Calculated properties

HCOOH adsorbed on Ru(0001)-(2×2)-O with 0.25 ML O in hcp hollows, coverage 0.99 × 10¹⁴ cm⁻², molecular state by rev-vdW-DF2 => shortest bond from adsorbate O to surface Ru 2.16 Å
O2 adsorbed on bare RuO2(110), coverage 0.85 per nm², intact by r²SCAN+rVV10 (remark: the slab's magnetism is unchecked; the slab's magnetism is probably much exaggerated) => shortest bond from adsorbate O to surface Ru 2.07 Å, largest adsorption-induced change in O-O bond length 0.103 Å